DFT (r2SCAN) gives a (201)-oriented Li2Ag6Al surface (P4_2/mnm) a work function of 4.00 eV.